First-principles data

Compound & Symmetry & System & Theory & Remark & net magnetization [μB/atom] \\
\hline
VPt4S3Se7 & No. 8 & two-dimensional crystal, 1L & r²SCAN+D3(BJ) & - & 0.07 \\
MnFe2Ni3 & No. 38 & - & r2SCAN meta-GGA & - & 1.83 \\
CaMnF6 & C2/m & (100) surface, 3.9 Å film & r2SCAN meta-GGA & - & 0.38 \\
Pd2Ni & - & (001)-oriented film, ~12 Å thick ({110} of the parent cubic lattice) & GGA-PBEsol & - & 0.54 \\
CoPt2Cu (110) surface & No. 123 & film thickness 5.7 Å & HSE06 hybrid DFT & doubtful: the cells may be in different spin or electronic states, so their differences needn't come from the stated change & 0.78 \\
CeCd3 & I4/mmm & - & PBEsol+SOC & - & 0.20 \\
Ti3Cu4Al2 (11-20) surface & No. 164 & film thickness 8.5 Å & DFT-LDA & - & 0.17 \\
Mn2ZnC (11-20) surface & No. 160 & film thickness 7.0 Å & HSE06 hybrid DFT & - & 1.48 \\